Calculated properties

We ran r²SCAN on Fe2Rh (Cmmm) and found that its net spin moment is 2.33 μB per atom. We ran r²SCAN on monoclinic Ga2RuO6 (P21/c) and found that its net spin moment is 0.00 μB per atom. When YCrNbO6 (P4/nmm) is calculated with r²SCAN+U (remark: the magnetic order is undecided), the net spin moment is 0.20 μB per atom. When trigonal Y2AgNiO5 (P3) is calculated with r²SCAN+U (remark: the magnetic order is undecided), the net spin moment is 0.11 μB per atom. We ran r²SCAN on hexagonal Mn2SnGe (P-6m2) and found that its net spin moment is 1.60 μB per atom. We ran r²SCAN+rVV10 on tetragonal AgZn2BSe4 (I-42m) and found that its net spin moment is 0.00 μB per atom. When tetragonal Y7Zn2H10 (I4/mmm) is calculated with r²SCAN, the net spin moment is 0.00 μB per atom. We ran r²SCAN on trigonal MoIrAl3 (P-3m1) and found that its net spin moment is 0.00 μB per atom.